{"formula": "In6Ga5Sn", "sg": "C2/m", "xc": "r²SCAN", "average Bader charge of In [e]": 0.17, "average Bader charge of Ga [e]": -0.18, "average Bader charge of Sn [e]": -0.09}
{"formula": "Ba2Ga4InZn3", "sg": "P-4m2", "xc": "r²SCAN", "average Bader charge of Ba [e]": 1.21, "average Bader charge of Zn [e]": -0.24, "average Bader charge of In [e]": -0.11, "average Bader charge of Ga [e]": -0.39}
{"formula": "CaNiSi", "sg": "P213", "xc": "r²SCAN", "average Bader charge of Ca [e]": 1.38, "average Bader charge of Ni [e]": -1.16, "average Bader charge of Si [e]": -0.22}
{"formula": "ScAuAl", "sg": "P-62m", "xc": "r²SCAN", "average Bader charge of Sc [e]": 1.63, "average Bader charge of Au [e]": -2.98, "average Bader charge of Al [e]": 1.35}